At the PET-OMAD-S (machine-learned potential) level, GeSn5N8 in No. 216 shows a bulk modulus K of 180 GPa.
At the PET-OMAD-S (machine-learned potential) level, La2Li3AlSn4 in No. 115 shows a bulk modulus K of 50 GPa.
According to PET-OMat-S (machine-learned potential), LiYbTe2 in No. 227 has a bulk modulus K of 35 GPa.
According to HSE, Sr2AsBr in No. 166 (in the Sr2AsCl lattice) has a bulk modulus K of 37 GPa.
At the r²SCAN level, La2TaPt4Si3 in No. 115 shows a bulk modulus K of 157 GPa.
According to EAM (force field), L12 TiPd3 has a bulk modulus K of 142 GPa.
At the SevenNet-0+D3(BJ) (machine-learned potential) level, In2BiAs in No. 115 (in the In2BiSb lattice) shows a bulk modulus K of 24 GPa.
According to PET-MAD-S 1.6 (machine-learned potential), MgSn2HgTe4 in No. 10 has a bulk modulus K of 43 GPa.
At the SevenNet-l3i5 (machine-learned potential) level, CaPbSn2O6 in P4/mmm shows a bulk modulus K of 145 GPa.
At the PET-OMat-S (machine-learned potential) level, La2Co17 in No. 166 shows a bulk modulus K of 124 GPa.
At the rev-vdW-DF2 level, In2SeS in No. 160 shows a bulk modulus K of 27 GPa.
According to MACE-MPA-0 (machine-learned potential), Mg5Co6Al in No. 71 has a bulk modulus K of 87 GPa.
According to PET-OMat-S (machine-learned potential), YBiTe in P4/nmm has a bulk modulus K of 52 GPa.
At the LDA level, FeIrNi6 in No. 123 shows a bulk modulus K of 260 GPa.
At the r²SCAN level, AuTl in No. 62 shows a bulk modulus K of 51 GPa.
According to PET-OMAD-S+D3(BJ) (machine-learned potential), ScSiS3 in No. 162 has a bulk modulus K of 39 GPa.
At the PET-MAD-S 1.6 (machine-learned potential) level, KAg3HfTe4 in No. 215 shows a bulk modulus K of 27 GPa.
According to PET-OMat-S (machine-learned potential), Nb2PtNi in No. 11 has a bulk modulus K of 196 GPa.
At the GGA-PBEsol level, Mo2IrO6 in P-3m1 (remark: not the ground state) shows a bulk modulus K of 291 GPa.
At the PET-OMat-S (machine-learned potential) level, Cd5SSe4 in I4/m shows a bulk modulus K of 61 GPa.
At the SevenNet-l3i5 (machine-learned potential) level, Ag shows a bulk modulus K of 93 GPa. As measured, it has a bulk modulus of 103.6 GPa (single crystal, from (C11+2C12)/3, ultrasonic).
According to SevenNet-l3i5 (machine-learned potential), RbK2Yb3S6 in No. 12 has a bulk modulus K of 32 GPa.
According to GGA-PBEsol, MgZrCoIn in No. 216 (in the MgZrIrIn lattice) has a bulk modulus K of 89 GPa.
At the BEEF-vdW level, CuTlTe2 in No. 115 shows a bulk modulus K of 33 GPa.
According to GGA-PBEsol, Ir2Pt2Cu3 in C2/m has a bulk modulus K of 245 GPa.
According to EAM (force field), TaW2 in No. 194 has a bulk modulus K of 235 GPa.
According to r²SCAN, Ta4Mn in No. 87 has a bulk modulus K of 217 GPa.
According to r²SCAN, AlBN2 in No. 156 has a bulk modulus K of 261 GPa.
According to PET-OMat-S (machine-learned potential), Co3Cu in No. 187 has a bulk modulus K of 172 GPa.
At the SevenNet-0 (machine-learned potential) level, In2Ga2PSb3 in No. 166 shows a bulk modulus K of 47 GPa.
At the EAM (force field) level, Mo3Al in No. 225 shows a bulk modulus K of 172 GPa.
At the r²SCAN level, ZrPd2In in No. 123 shows a bulk modulus K of 120 GPa.